Computed values

crystal & system & functional & remark & vacuum-level shift upon adsorption (vs. the adsorbate-free surface) [eV] \\
\hline
GaN(0001) slab with a mixed top termination of 75% Ga–OH and 25% Ga–H2O & adsorbed product of the step O-H* + AlMe3 → O-AlMe2* + CH4, θ = 0.95 nm⁻² & r²SCAN on r²SCAN+rVV10 geometries & the slab has an unscreened polarization field; the surface is metastable, as it has a lower form; the product may have lower forms & 0.34 \\